Computed values

We ran DFT (r2SCAN) on ordered ZrSn<sub>0.25</sub>Si<sub>1.75</sub> (P-1, #2) and found that its net magnetization is 0.00 μB/atom. When YTa(AsO<sub>4</sub>)<sub>2</sub>(SeO<sub>4</sub>) (Cc, #9) is calculated with DFT (r2SCAN), the E<sub>f</sub> is -1.92 eV atom⁻¹. We ran hybrid DFT (HSE06) on ordered ZnSe<sub>0.25</sub>S<sub>0.75</sub> (R3m, #160) and found that its calculated smallest valence-to-conduction band separation at the same k-point is 2.64 eV, its density ρ is 4.37 g/cm3 and its formation energy ΔE<sub>cp</sub> relative to the most competing phases is 10 meV atom⁻¹. When rock-salt CrN (Fm-3m) is calculated with hybrid DFT (HSE06), the calculated smallest valence-to-conduction band separation at the same k-point is 1.88 eV. When interstitial H in Ca3Al3SbSi2O14 (P321) is calculated with r²SCAN, against HSE06's band edges, the donor ionisation energy (E<sub>C</sub> − E<sub>D</sub>) is 1.34 eV, the deepest defect energy level (above the VBM or below the CBM, whichever is closer) is 1.34 eV, the acceptor level above the VBM is 4.66 eV and the E<sub>f</sub>(H_i⁺) at the VBM referenced to H<sub>2</sub>(g) is -2.51 eV. When dilute-limit Sb incorporation in PtSi<sub>2</sub> (Pnnm, #58) is calculated with DFT (r2SCAN), the E<sub>sol</sub>(Sb) is 0.46 eV, the solution energy of Sb at the solubility limit is 0.63 eV and the Sb impurity relaxation volume Ω<sub>rel</sub> is 9.2 Å3. We ran DFT (r2SCAN) on interstitial H in SrPdZn (Pnma) and found that its E<sub>b</sub> of one added H atom is 0.08 eV, its effective volume of one added hydrogen atom is 3.9 Å3 and its change in total cell magnetisation on addition of one hydrogen atom is 0.00 μ_B. We ran DFT (r2SCAN) on BaRh5As3 (Cmcm) and found that its net magnetization is 0.00 μB/atom. We ran r²SCANh on Mg12HgZn23O36 (Cm) and found that its calculated energy band gap is 2.63 eV. When ordered ZnSn<sub>0.5</sub>Ge<sub>0.5</sub>N<sub>2</sub> (I-4, #82) is calculated with derived from HSE06, and from the study of doping limits (r²SCAN, against HSE06's band edges), the Fermi energy range ΔE<sub>F</sub> between the two doping limits is 1.62 eV. When Lu<sub>15</sub>GaO<sub>16</sub>Se<sub>8</sub> (Cm, #8) is calculated with r²SCANh, the E<sub>f</sub> is -3.24 eV atom⁻¹. When scandium trialuminide (P6<sub>3</sub>/mmc, #194) is calculated with DFT (r2SCAN), the density ρ is 3.04 g/cm3, the formation energy ΔE<sub>cp</sub> relative to the most competing phases is 51 meV atom⁻¹, the cohesion energy is 4.13 eV atom⁻¹ and the density of states at the Fermi level is 0.42 per eV per atom. Measurements on ScAl3 (Pm-3m) find a density of 3.032 g/cm³ (X-ray density). We ran DFT (r2SCAN) on Ti<sub>7</sub>SiN<sub>8</sub> (Fm-3m, #225) and found that its net magnetization is 0.00 μB/atom. When Zr<sub>3</sub>Mn<sub>2</sub>Ni<sub>4</sub> (P-1, #2) is calculated with DFT (r2SCAN), the modulus of rigidity is 82 GPa and the Young modulus is 206 GPa. We ran DFT (r2SCAN) on vanadium diantimonide (I4/mcm, #140) and found that its density ρ is 7.62 g/cm3, its formation energy ΔE<sub>cp</sub> relative to the most competing phases is 105 meV atom⁻¹, its cohesion energy is 3.34 eV atom⁻¹ and its density of states at the Fermi level is 0.46 per eV per atom. We ran hybrid DFT (HSE06) on Ge<sub>2</sub>SiO<sub>6</sub> (Ibam, #72) and found that its calculated smallest valence-to-conduction band separation at the same k-point is 5.94 eV and its calculated E<sub>g</sub> (with SOC) is 5.90 eV. We ran hybrid DFT (HSE06) on PbNiF<sub>6</sub> (R-3, #148) and found that its largest atom-resolved magnetic moment is 1.76 μ_B, its saturation magnetization is 0.00 T and its ferromagnetic stabilization energy relative to the lowest competing magnetic order is -4 meV per magnetic atom. When tetragonal Zr<sub>2</sub>Cu is calculated with DFT (r2SCAN), the net magnetization is 0.00 μB/atom. We ran DFT (r2SCAN) on the LiSnTe<sub>2</sub>(24-1) surface (C2/c, #15) and found that its surface energy per unit area is 0.24 J/m². We ran DFT (r2SCAN) on Ti<sub>2</sub>B (R-3m, #166) and found that its volume per atom is 14.2 Å3/atom. When KZnAs (P4/nmm, #129) is calculated with r²SCAN+rVV10, the K<sub>0</sub> is 34 GPa. When the (101) surface of Ni16GeP5 (P-1) (no spin) is calculated with DFT (r2SCAN), the surface energy per unit area is 1.93 J/m². We ran DFT (r2SCAN) on B2 RhGa (Pm-3m, #221) and found that its density ρ is 10.57 g/cm3, its formation energy ΔE<sub>cp</sub> relative to the most competing phases is -58 meV atom⁻¹, its cohesion energy is 4.85 eV atom⁻¹ and its density of states at the Fermi level is 0.30 per eV per atom. We ran DFT (r2SCAN) on the (001) surface of Sr2GaO4 (I4/mmm) and found that its surface energy per unit area is 0.71 J/m². We ran r²SCAN+rVV10 on La<sub>2</sub>O<sub>2</sub>(O<sub>2</sub>) (C2/m, #12) and found that its density ρ is 6.16 g/cm3, its formation energy ΔE<sub>cp</sub> relative to the most competing phases is -70 meV atom⁻¹ and its cohesion energy is 6.51 eV atom⁻¹. When Pa15GeN16 (Im-3m) is calculated with DFT (PBEsol), the modulus of rigidity is 84 GPa and the Young modulus is 225 GPa. When ordered Ge<sub>0.5</sub>Si<sub>0.5</sub>O<sub>2</sub> (I-4, #82) is calculated with DFT (r2SCAN), the depth of the hole polaron level is 2.39 eV and the self-trapping energy E<sub>ST</sub> of a hole is 1.011 eV. We ran hybrid DFT (HSE06) on RbAuSnSe<sub>3</sub> (C2/m, #12) and found that its calculated smallest valence-to-conduction band separation at the same k-point is 1.83 eV and its calculated E<sub>g</sub> (with SOC) is 1.74 eV. When the B interstitial in Pr<sub>3</sub>Th<sub>5</sub>As<sub>8</sub> (R-3m, #166) is calculated with r²SCAN+rVV10 (remark: 4f moments left out), the effective volume of one added boron atom is 5.1 Å3 and the change in total cell magnetisation on addition of one boron atom is 0.00 μ_B. When the (11-21) surface of TbRhSn (P-62m) is calculated with RPBE, the E<sub>ad</sub> of H using RPBE is -0.36 eV, the DFT-RPBE CO adsorption energy is -1.485 eV and the RPBE adsorption energy difference ΔE_H − ΔE_CO is 1.13 eV. We ran DFT (r2SCAN) on the (100) surface of Gd3AlO (Pm-3m) (remark: on the Gd2O side of (100), with the saddle 0.01 eV below the gas) and found that its r2SCAN H<sub>2</sub>(g) dissociative chemisorption barrier is 0 eV. When a neutral O-site vacancy in MgMnAlO<sub>4</sub> (Imma, #74) (in the oxygen-rich limit) is calculated with DFT (r2SCAN), the E<sub>f</sub> is 4.90 eV.